Simulation summary

Formula & System & Functional & Remark & Isotropic ¹⁷O hyperfine coupling [MHz] & Principal ¹⁷O hyperfine value (smallest in size) [MHz] & Principal ¹⁷O hyperfine value (middle in size) [MHz] & Principal ¹⁷O hyperfine value (largest in size) [MHz] \\
\hline
low-density non-crystalline InGaZnO$_{4}$ (mass density 5.24 g/cm³) & O atom (neighbours Zn at 1.92 Å (which has 3 O), In at 2.12 Å (5 O), In at 2.22 Å (5 O), In at 2.33 Å (6 O); 2.38 Å from the defect) at an O vacancy holding two H (charge +1; as two H on metals; the missing O was bonded to 2 In and 2 Zn; nearest metals In at 2.0 Å, In at 2.2 Å, Zn at 2.2 Å, Zn at 2.3 Å and Ga at 3.4 Å) & r2SCAN meta-GGA & a learned potential made the glass; this form is never the stable one in HSE06 & -35.0 & -12.1 & -12.4 & -80.6 \\